Calculations on Sr2TiTaO6 (P4/mmm) (+3% uniaxial strain along [100]) with MACE-MPA-0 (machine-learned potential) yield a total energy per atom referenced to zero strain of 9.315 meV per atom and a uniaxial stress (tension positive) of 7.392 GPa.